First-principles data

| compound | symmetry | case | method | remark | result |
|---|---|---|---|---|---|
| palladium silver telluride (Pd8AgTe2) | C2/m | (100) slab, 13.8 Å film | HSE06 hybrid DFT | - | computed bandgap 0.00 eV |
| Pd2Te2SeS | P3m1 | sheet, 1 layer | r²SCAN+D3(BJ) | - | ⟨d_NN⟩ 2.559 Å; vertical distance between the top and bottom atoms 7.694 Å; lattice parameter along the a axis 3.821 Å |
| BaScAu | P4/nmm | - | r²SCAN+SOC | doubtful: it includes the strain energy of another functional's geometry | ΔH_f -0.61 eV per atom |
| Cu2SiS3 | Fdd2 | - | SevenNet-l3i5 (machine-learned potential) | - | V/N 17.8 Å3/atom |
| Bi10Sn2Se9O12 | Amm2 | middle pair | DFT (PBEsol) | doubtful: the cells may differ in a second way, such as a distortion that only some of them made, so their differences needn't come from the stated change | binding energy E_b of the defect pair (negative for attraction) -0.087 eV |
| manganese aluminum silicide (Mn2Al3Si2) | Cm | neutral Al monovacancy (V_Al) (site 3 of 3), 35-atom cell | r2SCAN meta-GGA | - | DOS within ~0.4 eV of E_F 0.427 states/eV per atom; DOS spin polarization near E_F -10.49 %; total magnetic moment per cell 4.062 μB; maximum spin magnetic moment on a single atom 2.818 μB |
| CsNaC2 | Pbcm | Si substituting for C (5-fold site), 1 in 16 | DFT (PBEsol) | - | substitutional energy 1.16 eV |
| purple plague (Al2Au) | - | Mn substitutional on Al (Mn_Al), 1 in 16 | PET-OMat-S (machine-learned potential) | - | substitutional energy 1.04 eV |
| BiRhF6 | R-3 | Hf substituting for Bi, 1 in 4 | r2SCAN meta-GGA | - | total magnetic moment per cell 1 μB; maximum spin magnetic moment on a single atom 0.264 μB |
| titanium indium oxide (Ti6In2O) | P-3m1 | (10-10) slab, 15.2 Å film | DFT (PBEsol) | - | E_vac − E_F 4.19 eV |
| Sr-Ca-Ni compound Sr5Ca3Ni4 | P1 | - | DFT (PBEsol) | - | DOS within ~0.4 eV of E_F 0.889 states/eV per atom; excess enthalpy over a mechanical mixture of C2/m Ca2Ni and C2/m Sr2Ni 4.082 meV per atom |
| Fe-Co-Ni compound FeCo4Ni4 | I4/mmm | (001) slab, 3.5 Å film | HSE06 hybrid DFT | doubtful | DOS within ~0.2 eV of E_F 0.219 states/eV per atom; DOS spin polarization near E_F -45.17 % |